## Na2InSbIBr5 (P1)
PET-MAD-S 1.6 (machine-learned potential) results
atomic volume: 34.5 Å3/atom

## stannite Cu2ZnGeSe4 (I-42m), +2% biaxial strain in the (001) plane, other dimensions held
HISS results
calculated E_gap: 1.28 eV
measured: unstrained Cu2ZnGeSe4 (phase not stated): band gap = 1.6 eV (direct)

## RbAlSi (P-6m2, no. 187), lattice parameters set to CsAlSi values
HSE06 results
calculated E_gap: 0.75 eV

## SrBi2O6 (P-31m), at 6 GPa
PBEsol results
εs: 11.4

## Na3ClF2 (P-3m1, no. 164)
r2SCAN results
atomic volume: 15.2 Å3/atom

## SiTeS (Ima2, no. 46)
LDA results
harmonic average of the effective mass of holes over crystal directions: 0.785 m_e
frequency of the highest optical mode at Γ in the computed cell: 549.4 cm-1

## Mg5ZnTe6 (P-31m), -1% uniaxial strain along [0001]
SG4 results
elastic strain energy: 0.650 meV atom⁻¹
uniaxial stress (tension positive): -0.816 GPa

## Cd2Zn3O5 (I-4m2)
GAM results
calculated E_gap: 0.43 eV
measured: Cd0.4Zn0.6O (alloy, wurtzite, P63mc): optical gap = 2.95 eV (direct, electrodeposited polycrystalline film, optical transmission)

## Al7As2Sb5 (R3m, no. 160), uniaxially strained by +2% along [11-20], zero transverse strain
PBEsol results
calculated Eg^dir: 0.231 eV

## Cd3Hg2STe4 (R3m, no. 160)
HSE06 results
calculated Eg^dir: 0.605 eV
harmonic average of the effective mass of holes over crystal directions: 0.136 m_e

## Sc3RuAg2 (P4/mmm, no. 123), [001] axis strained uniaxially by -1%
r2SCAN results
N(E) within ~0.2 eV of EF: 0.580 states/eV per atom
elastic strain energy: 0.636 meV atom⁻¹
uniaxial stress (tension positive): -0.954 GPa

## InGa2Al3As6 (P3m1, no. 156), biaxially strained by +4.5% in the (0001) plane
HSE06 results
calculated Eg^dir: 0.802 eV
elastic strain energy: 44.54 meV atom⁻¹
average in-plane normal stress (+ tensile, − compressive): 6.165 GPa